amorphous Al0.8Mg0.2O1.4 on Ge by r²SCAN (remark: a learned potential made the glass; this method failed its lab check) -> insulator density 2.905 g/cm³, insulator's optical permittivity 2.667
R-3m KBiS2 (10-14)/P6_3/mmc WSe2 (0001) interface by r²SCAN+rVV10 with HSE06 band edges (remark: this method missed its lab check) -> conduction offset (film less substrate) 0.06 eV
Pt2SrTiZn [I-4m2, tetragonal] by r²SCAN -> field gradient Vzz (Pt) -26.6 ×10²¹ V/m², field gradient's asymmetry (Pt) 0.79
Fm-3m Rb2Se (110)/Pnma Bi2S3 (100) interface by r²SCAN+rVV10 with HSE06 band edges -> conduction offset (film less substrate) 1.96 eV
CaMg14NiO16 [Pmmm, orthorhombic] by r²SCAN -> slowest magnon speed 0.58 km/s
Cl4Os [Cmmm, orthorhombic] by r²SCAN+rVV10 -> field gradient Vzz (Os) 4.91 ×10²¹ V/m², field gradient's asymmetry (Os) 0.42, quadrupole coupling size (Os) 102 MHz, highest NQR line (Os) 52.5 MHz
B4MnNb5Ru10 [P4/m, tetragonal] by r²SCAN + SOC -> magnetic anisotropy constant -0.018 MJ/m³, magnetic anisotropy energy -0.029 meV per magnetic atom
AlDyPt [Pnma, orthorhombic] by r²SCAN -> field gradient Vzz (Pt) 33.6 ×10²¹ V/m², field gradient's asymmetry (Pt) 0.48
Cs2NpO2Se2 [C2/m] by r²SCAN+rVV10 shifted to the HSE06 gap -> direct absorption at 589 nm 9.6 per μm
Au2FeSc3 [P4/mmm, tetragonal] by r²SCAN -> magnon bandwidth 798 meV, fastest magnon speed 74 km/s
B4Mn [Immm, orthorhombic] by r²SCAN + SOC -> magnetic anisotropy constant 0.027 MJ/m³, magnetic anisotropy energy 0.0060 meV per magnetic atom
Ba2Ge4IrRh3 [P-4m2, tetragonal] by r²SCAN -> field gradient Vzz (Ir) 10.3 ×10²¹ V/m², field gradient's asymmetry (Ir) 0.00
Tb6Er2YSc3 [C2/m] by r²SCAN -> formation energy 0.08 eV per atom
P3ScSr3 [P2_1/c, monoclinic], Mn_Sc, growth conditions most conducive to defect formation by r²SCAN+rVV10 with HSE06 band edges (remark: further charges may be stable) -> formation energy with Fermi level in mid gap 0.62 eV
NaZn(CO3)(OH) [Pc], at 300 K by r²SCAN -> median speed (heat carriers along the best direction) 1.5 km/s
CaCl2-type Br2Ca [Pnnm, orthorhombic], electrons by HSE06 + SOC -> Seebeck coefficient at 300 K (doping 1e+18 per cm³) -485 μV/K, Seebeck coefficient at 300 K (doping 1e+19 per cm³) -291 μV/K, Seebeck coefficient at 300 K (doping 1e+20 per cm³) -123 μV/K, Seebeck coefficient at 300 K (doping 1e+21 per cm³) -52 μV/K
AgAsIn2S2 [I-4m2, tetragonal], N_S by HSE06 (remark: further charges may be stable) -> transition level above valence band (0/-1) 0.39 eV, transition level below conduction band (0/-1) 0.41 eV
Ba3Pt [Cmmm, orthorhombic] by r²SCAN+rVV10 -> magnetic moment 0.00 μB per atom
c-S2Ti, holes by HSE06 + SOC -> highest power factor over relaxation time (with a coefficient of at least 100 microvolt per K, 300 K) 4.9 ×10¹⁰ W/(m K² s), highest power factor over relaxation time (with a coefficient of at least 100 microvolt per K, 600 K) 26 ×10¹⁰ W/(m K² s)
Ag3GaIn8 [Pm-3m, cubic] by r²SCAN -> energy above hull 3 meV/atom
hexagonal F6MnRb2 by r²SCAN+U -> rms displacement at 298 K (Rb, c) 0.148 Å, rms displacement at 298 K (Rb, perpendicular to c) 0.135 Å, rms displacement at 298 K (Mn, c) 0.121 Å, rms displacement at 298 K (Mn, perpendicular to c) 0.111 Å, rms displacement at 298 K (F, c) 0.156 Å, rms displacement at 298 K (F, perpendicular to c) 0.147 Å
Hf3O8Si [I-42m, tetragonal], Sm_Hf, lattice site 2a (0 0 0), growth environment most favourable for its incorporation by r²SCAN with HSE06 band edges -> formation energy with Fermi level in mid gap -0.43 eV
CuLa2MnSe5 [Cmc2_1, orthorhombic], V_Cu (q = 0), in the copper-rich limit by r²SCAN -> unrelaxed formation energy 1.17 eV
Rb2AuI8 [C2/m], 197Au Mössbauer spectrum by r²SCAN+rVV10 -> quadrupole splitting (Au) 1.74 mm/s, field gradient Vzz (Au) 16.4 ×10²¹ V/m², field gradient's asymmetry (Au) 0.08